Computed values

Calculations on an In atom (bonded to 4 O; 3.10 Å from the defect) at an O vacancy (charge +2; the missing O was bonded to 2 In, 1 Ga and 1 Zn; nearest metals Zn at 1.9 Å, Ga at 2.0 Å, In at 2.3 Å, In at 3.1 Å and In at 3.6 Å) in a-InGaZnO₄ at a low density of 5.24 g/cm³ with LAK on r2SCAN geometries (remark: such values missed their lab check, which had only other elements; a learned potential made the glass; includes a lasting rearrangement of the glass) yield a C_Q(¹¹⁵In) of -190 MHz.
Calculations on an In atom (bonded to 6 O; 3.03 Å from the defect) at interstitial H (charge -1; as H on metal; nearest metals In at 1.9 Å, In at 1.9 Å, In at 2.1 Å, In at 3.0 Å and In at 3.2 Å) in a-InZnO (In:Zn = 5:1) with r²SCAN (remark: such values missed their lab check, which had only other elements; a learned potential made the glass; usually not the lowest form at this charge; the sign means little, as η is near 1) yield a C_Q(¹¹⁵In) of -186 MHz and an EFG asymmetry parameter η of 0.97.
With r²SCAN, we obtain for an In atom (bonded to 6 O; 2.74 Å from the defect) at an O vacancy holding two H (charge +2; as one H on metal and a hydroxyl; the missing O was bonded to 3 In and 1 Zn; nearest metals Zn at 1.9 Å, In at 2.1 Å, In at 2.2 Å, In at 2.4 Å and In at 3.6 Å) in amorphous InGaZnO_x (In/Ga/Zn molar ratio 4/1/1) (remark: such values missed their lab check, which had only other elements; a learned potential made the glass) a C_Q(¹¹⁵In) of 134 MHz and an EFG asymmetry parameter η of 0.88.
Calculations on an In atom (bonded to 6 O; 3.22 Å from the defect) at an O vacancy holding two H (charge 0; as two H on metals; the missing O was bonded to 1 In and 2 Ga; nearest metals Ga at 1.8 Å, In at 2.1 Å, Ga at 2.5 Å, Zn at 3.3 Å and Ga at 3.4 Å) in amorphous InGaZnO_x (In/Ga/Zn molar ratio 2/3/1) with r²SCAN (remark: such values missed their lab check, which had only other elements; a learned potential made the glass) yield a C_Q(¹¹⁵In) of -217 MHz and an EFG asymmetry parameter η of 0.13.
With r2SCAN with semicore states, we obtain for an In atom (bonded to 6 O at 2.09 to 2.36 Å) in In₂O₃ (amorphous) (defect-free, quenched sample 1) (remark: such values missed their lab check, which had only other elements; a learned potential made the glass; the sign means little, as η is near 1) a C_Q(¹¹⁵In) of 164 MHz.
Calculations on an In atom (bonded to 6 O at 2.10 to 2.55 Å) in amorphous InGaZnO_x (In/Ga/Zn molar ratio 5/1/6) (defect-free, quenched sample 3) with LAK on r2SCAN geometries (remark: such values missed their lab check, which had only other elements; a learned potential made the glass) yield a C_Q(¹¹⁵In) of 258 MHz.
With HSE06 on r2SCAN geometries, we obtain for an In atom (bonded to 5 O at 2.05 to 2.22 Å) in amorphous In-Ga-Zn oxide (In:Ga:Zn = 5:1:3) (defect-free, quenched sample 4) (remark: such values missed their lab check, which had only other elements; a learned potential made the glass) a C_Q(¹¹⁵In) of 184 MHz.
Calculations on an In atom (with a share of the trapped electrons; neighbours O at 2.13, 2.14, 2.25 and 2.31 Å; nearest metal In at 3.00 Å; 4.82 Å from the defect) at an O vacancy holding one H (charge -1; as H on metal; the missing O was bonded to 2 In and 2 Zn; nearest metals Zn at 1.9 Å, Zn at 2.0 Å, In at 2.2 Å, In at 2.4 Å and Zn at 3.3 Å) in a-InZnO (In:Zn = 1:2) with HSE06 on r2SCAN geometries (remark: such values missed their lab check, which had only other elements; a learned potential made the glass; it may ionize in a larger cell; metals trap two of the electrons, and in HSE06 such forms are almost never as stable as charge +1) yield a C_Q(¹¹⁵In) of 269 MHz and an EFG asymmetry parameter η of 0.53.
Calculations on an In atom (bonded to 6 O; 3.20 Å from the defect) at interstitial H (charge -1; as a hydroxyl; nearest metals Ga at 2.4 Å, In at 2.7 Å, In at 2.8 Å, In at 2.8 Å and In at 3.2 Å) in a-InGaO (In:Ga = 2:1) with r²SCAN (remark: such values missed their lab check, which had only other elements; a learned potential made the glass; it may ionize in a larger cell; metals trap two of the electrons, and in HSE06 such forms are almost never as stable as charge +1) yield a C_Q(¹¹⁵In) of -189 MHz and an EFG asymmetry parameter η of 0.79.
Calculations on an In atom (with a share of the trapped electrons; neighbours O at 2.07, 2.12, 2.32 and 2.51 Å; nearest metal In at 2.74 Å; 2.64 Å from the defect) at interstitial H (charge -1; as a hydroxyl; nearest metals In at 2.6 Å, Ga at 2.7 Å, In at 2.8 Å, In at 2.9 Å and In at 2.9 Å) in amorphous InGaZnO_x (In/Ga/Zn molar ratio 2/2/1) with r²SCAN (remark: such values missed their lab check, which had only other elements; a learned potential made the glass; the structure isn't a minimum in HSE06; metals trap two of the electrons, and in HSE06 such forms are almost never as stable as charge +1; includes a lasting rearrangement of the glass) yield a C_Q(¹¹⁵In) of -468 MHz and an EFG asymmetry parameter η of 0.35.
Calculations on an In atom (bonded to 5 O at 2.05 to 2.26 Å) in a-InGaO (In:Ga = 1:2) (defect-free, quenched sample 1) with r²SCAN (remark: such values missed their lab check, which had only other elements; a learned potential made the glass) yield a C_Q(¹¹⁵In) of 275 MHz and an EFG asymmetry parameter η of 0.22.
With LAK on r2SCAN geometries, we obtain for an In atom (bonded to 6 O; 3.22 Å from the defect) at interstitial H (charge +1; as a hydroxyl; nearest metals In at 2.7 Å, In at 2.7 Å, In at 2.8 Å, In at 3.2 Å and Ga at 3.4 Å) in amorphous In-Ga-Zn oxide (In:Ga:Zn = 2:1:1) (remark: such values missed their lab check, which had only other elements; a learned potential made the glass; the sign means little, as η is near 1) a C_Q(¹¹⁵In) of -295 MHz.
With LAK on r2SCAN geometries, we obtain for an In atom (bonded to 4 O and 1 H; to 5 O without the defect; 1.99 Å from the defect) at interstitial H (charge -1; as H on metal; nearest metals In at 1.9 Å, In at 2.0 Å, In at 2.7 Å, Zn at 2.9 Å and In at 3.2 Å) in amorphous InGaZnO_x (In/Ga/Zn molar ratio 3/1/1) (remark: such values missed their lab check, which had only other elements; a learned potential made the glass; usually not the lowest form at this charge; includes a lasting rearrangement of the glass; the sign means little, as η is near 1) a C_Q(¹¹⁵In) of -215 MHz.
With LAK on r2SCAN geometries, we obtain for an In atom (bonded to 5 O; 2.73 Å from the defect) at interstitial H (charge +1; as a hydroxyl; nearest metals Zn at 2.4 Å, In at 2.7 Å, In at 2.7 Å, Zn at 2.8 Å and In at 2.9 Å) in a-InZnO (In:Zn = 2:1) (remark: such values missed their lab check, which had only other elements; a learned potential made the glass; includes a lasting rearrangement of the glass; the sign means little, as η is near 1) a C_Q(¹¹⁵In) of -128 MHz.
Calculations on an In atom (bonded to 6 O at 2.09 to 2.47 Å) in amorphous In-Ga-Zn oxide (In:Ga:Zn = 4:2:3) (defect-free, quenched sample 3) with r2SCAN with semicore states (remark: such values missed their lab check, which had only other elements; a learned potential made the glass) yield a C_Q(¹¹⁵In) of -258 MHz.
With LAK on r2SCAN geometries, we obtain for an In atom (bonded to 4 O; 3.16 Å from the defect) at interstitial H (charge -1; as H on metal; nearest metals Zn at 1.7 Å, Zn at 2.1 Å, Ga at 2.5 Å, In at 3.2 Å and Zn at 3.4 Å) in amorphous InGaZnO_x (In/Ga/Zn molar ratio 1/3/2) (remark: such values missed their lab check, which had only other elements; a learned potential made the glass; usually not the lowest form at this charge) a C_Q(¹¹⁵In) of -297 MHz.
With r²SCAN, we obtain for an In atom (bonded to 6 O; 3.98 Å from the defect) at an O vacancy (charge 0; the missing O was bonded to 1 In and 2 Ga; nearest metals Ga at 1.3 Å, Ga at 1.6 Å, In at 2.2 Å, In at 3.4 Å and Ga at 3.4 Å) in amorphous InGaZnO_x (In/Ga/Zn molar ratio 1/4/1) (remark: such values missed their lab check, which had only other elements; a learned potential made the glass) a C_Q(¹¹⁵In) of -140 MHz and an EFG asymmetry parameter η of 0.41.
With HSE06 on r2SCAN geometries, we obtain for an In atom (bonded to 6 O; 3.45 Å from the defect) at an O vacancy holding two H (charge 0; as two H on metals; the missing O was bonded to 3 In; nearest metals In at 2.1 Å, In at 2.1 Å, In at 2.1 Å, Ga at 3.2 Å and Zn at 3.7 Å) in amorphous InGaZnO_x (In/Ga/Zn molar ratio 1/2/1) (remark: such values missed their lab check, which had only other elements; a learned potential made the glass) a C_Q(¹¹⁵In) of 169 MHz.
Calculations on an In atom (bonded to 5 O; 3.73 Å from the defect) at an O vacancy holding one H (charge -1; as H on metal; the missing O was bonded to 2 Ga and 2 Zn; nearest metals Ga at 1.3 Å, Zn at 1.8 Å, Zn at 2.0 Å, Zn at 3.1 Å and Ga at 3.6 Å) in amorphous InGaZnO_x (In/Ga/Zn molar ratio 1/3/6) with r²SCAN (remark: such values missed their lab check, which had only other elements; a learned potential made the glass; metals trap two of the electrons, and in HSE06 such forms are almost never as stable as charge +1; includes a lasting rearrangement of the glass) yield a C_Q(¹¹⁵In) of 250 MHz and an EFG asymmetry parameter η of 0.88.
Calculations on an In atom (bonded to 4 O; to 5 O without the defect; 2.54 Å from the defect) at an O vacancy (charge +2; the missing O was bonded to 4 In; nearest metals In at 2.1 Å, In at 2.4 Å, In at 2.6 Å, In at 2.6 Å and Zn at 3.4 Å) in amorphous InGaZnO_x (In/Ga/Zn molar ratio 10/1/1) with r²SCAN (remark: such values missed their lab check, which had only other elements; a learned potential made the glass) yield a C_Q(¹¹⁵In) of -279 MHz and an EFG asymmetry parameter η of 0.26.
With LAK on r2SCAN geometries, we obtain for an In atom (bonded to 5 O; 3.44 Å from the defect) at an O vacancy holding one H (charge -1; as H on metal; the missing O was bonded to 3 In; nearest metals In at 1.7 Å, In at 1.9 Å, In at 2.4 Å, Ga at 3.4 Å and In at 3.4 Å) in a-InGaO (In:Ga = 1:1) (remark: such values missed their lab check, which had only other elements; a learned potential made the glass; metals trap two of the electrons, and in HSE06 such forms are almost never as stable as charge +1) a C_Q(¹¹⁵In) of 321 MHz.
With HSE06 on r2SCAN geometries, we obtain for an In atom (bonded to 5 O; 3.84 Å from the defect) at interstitial H (charge -1; as H on metal; nearest metals Zn at 1.7 Å, In at 2.0 Å, Ga at 2.9 Å, Zn at 2.9 Å and Zn at 3.2 Å) in amorphous In-Ga-Zn oxide (In:Ga:Zn = 3:1:2) (remark: such values missed their lab check, which had only other elements; a learned potential made the glass; usually not the lowest form at this charge) a C_Q(¹¹⁵In) of -222 MHz.
Calculations on an In atom (bonded to 6 O; 3.60 Å from the defect) at interstitial H (charge +1; as a hydroxyl; nearest metals In at 2.4 Å, In at 2.6 Å, Ga at 2.6 Å, Ga at 2.6 Å and Zn at 2.7 Å) in amorphous InGaZnO_x (In/Ga/Zn molar ratio 3/2/1) with LAK on r2SCAN geometries (remark: such values missed their lab check, which had only other elements; a learned potential made the glass) yield a C_Q(¹¹⁵In) of 52 MHz.
Calculations on an In atom (bonded to 6 O; 3.13 Å from the defect) at interstitial H (charge -1; as H on metal; nearest metals Zn at 1.6 Å, Zn at 1.9 Å, In at 2.9 Å, Zn at 3.0 Å and Zn at 3.0 Å) in a-InZnO (In:Zn = 1:3) with HSE06 on r2SCAN geometries (remark: such values missed their lab check, which had only other elements; a learned potential made the glass; usually not the lowest form at this charge) yield a C_Q(¹¹⁵In) of 246 MHz.
Calculations on an In atom (bonded to 5 O and 1 H; to 6 O without the defect; 1.99 Å from the defect) at an O vacancy holding one H (charge +1; as H on metal; the missing O was bonded to 2 In and 2 Ga; nearest metals Ga at 2.0 Å, In at 2.1 Å, Ga at 2.3 Å, In at 2.7 Å and Ga at 3.3 Å) in a-InGaO (In:Ga = 3:1) with HSE06 on r2SCAN geometries (remark: such values missed their lab check, which had only other elements; a learned potential made the glass) yield a C_Q(¹¹⁵In) of -180 MHz.
Calculations on an In atom (bonded to 4 O at 2.01 to 2.10 Å) in amorphous InGaZnO_x (In/Ga/Zn molar ratio 1/1/4) (defect-free, quenched sample 1) with r²SCAN (remark: such values missed their lab check, which had only other elements; a learned potential made the glass) yield a C_Q(¹¹⁵In) of -143 MHz and an EFG asymmetry parameter η of 0.70.